First-principles data

| formula | symmetry | system | method | remark | result | experiment |
|---|---|---|---|---|---|---|
| orthorhombic dinickel silicide | - | -0.75% biaxial strain parallel to (100) | r2SCAN+rVV10 | - | density of states within about 0.4 eV of the Fermi level 0.380 states/eV per atom; energy relative to the unstrained cell 1.235 meV/atom; mean in-plane stress, positive in tension -2.577 GPa | - |
| Cr2CdC | R3m | - | r2SCAN | - | formation energy 0.12 eV per atom | - |
| W2B3 | Imm2 | +1% biaxial strain in the (100) plane | r2SCAN | - | density of states within about 0.2 eV of the Fermi level 0.257 states/eV per atom; energy relative to the unstrained cell 4.086 meV/atom; mean in-plane stress, positive in tension 6.751 GPa | - |
| Zr$_{6}$FeGaSn | P$\bar{6}$ | -3% biaxial strain parallel to (0001) | r2SCAN | - | lattice constant a 7.708 Å; lattice constant c 3.533 Å; density 7.231 g/cm³; mean distance to the nearest neighbour 2.755 Å; shortest distance from Sn to its first shell of neighbours 2.997 Å; longest distance from Sn to its first shell of neighbours 3.533 Å | - |
| Al$_{7}$AsSb$_{6}$ | I$\bar{4}$m2 | - | PET-OMAD-S (machine-learned potential) | - | formation energy -0.15 eV per atom | - |
| HfSn$_{2}$S$_{6}$ | P$\bar{3}$1m | - | r2SCAN+D3(BJ) | - | density 4.872 g/cm³; mean distance to the nearest neighbour 2.563 Å; lattice constant a 6.334 Å; lattice constant c 5.966 Å; mean distance from the Sn site to its 6 nearest neighbours 2.565 Å | - |
| CoPtNi$_{2}$Si$_{4}$ | I4mm | - | HISS | - | density of states within about 0.2 eV of the Fermi level 0.173 states/eV per atom | - |
| CrCo3 | Pm-3m | - | PBEsol | - | density of states within about 0.2 eV of the Fermi level 1.457 states/eV per atom; mean Fermi velocity 2.060 10⁵ m/s; shear modulus (Hill average) 173.3 GPa; Young's modulus (Hill average) 434.5 GPa; elastic constant C11 459.2 GPa; elastic constant C12 211.6 GPa | - |
| MgIr2Se6 | Cmmm | - | MACE-MPA-0 (machine-learned potential) | - | volume 22.7 Å³ per atom | - |
| CsKBi3 | Fmmm | - | PBEsol | without LO-TO splitting | highest zone-center phonon frequency 130 cm⁻¹ | - |
| SnO | Cmce | at 2 GPa | LDA | - | calculated smallest direct gap 1.548 eV | SnO (P4/nmm) at ambient pressure: smallest direct gap 2.27 eV |
| LaCr$_{2}$AlO$_{6}$ | R3 | - | PBEsol | not the ground state | mean electron effective mass 1.74 electron masses | - |
| Co$_{4}$Pt | I4/m | magnetic configuration: parallel | vdW-DF-cx | - | calculated band gap 0.00 eV | - |
| BaAu$_{2}$SiS$_{3}$Se | P1 | P1 site ordering, fraction of unlike pairs = 40% | PET-OMat-S (machine-learned potential) | - | formation energy -0.84 eV per atom | - |
| Hg7S3Te4 | R3m | - | Stillinger-Weber (force field) | - | lowest optical phonon at the zone centre (negative if imaginary) 17.56 cm⁻¹ | - |
| LuCoGaO$_{4}$ | Cm | 6 GPa | r2SCAN | - | volume 11.5 Å³ per atom | - |